DFT results

crystal, space group, functional, formation energy from the elements [eV per atom]
intermetallic GdIrIn, No. 189, DFT (r2SCAN), -0.77
Sc5Bi4Se (scandium bismuth selenide), No. 139, r2SCAN+rVV10, -1.02
AgCuZnGeTe4, No. 82, HSE06+D3, -0.18
Ca2GeO4, No. 36, r2SCAN0, -2.64
Ca2Si2As3P, No. 5, r2SCANh, -0.73
CdMoN2 (cadmium molybdenum nitride), No. 186, r2SCANh, -0.15
Sr2CuGa7, P-4m2, DFT (r2SCAN), -0.45
CaB2C2, No. 140, r2SCAN+rVV10, -0.44